[r²SCAN] orthorhombic Pd₄Au (Immm) (remark: the magnetic order is undecided): largest local moment = 0.38 Bohr magnetons, spontaneous magnetization = 0.19 T, unsigned degree of spin polarisation at EF = 70 %, FM stabilisation energy against the most favourable competing order = 3 meV per magnetic atom
[r²SCAN] tetragonal Ag₂InGaS₄ (I4̄), (102) facet: surface energy per unit area = 0.5 J/m²
[r²SCAN] cubic Cr₃Al (Pm3̄n): shear modulus G = 70 GPa, modulus of elasticity = 166 GPa
[r²SCAN] monoclinic AsIO₅ (Cc): formation energy per atom = -0.7 eV/atom
[HSE06] trigonal CaNi₂F₆ (P3̄1m): theoretical direct gap Eg^dir = 6.38 eV
[r²SCAN] baddeleyite-type TaON: self-trapped hole (STH) level above Ev = 0.72 eV, EST(h⁺) = 0.067 eV
[r²SCAN] scheelite-type AgTcO4 (I41/a), (112) surface: surface energy per unit area = 0.2 J/m²
[r²SCAN] YIrSi3 (I4mm), (100) surface: surface energy per unit area = 1.3 J/m²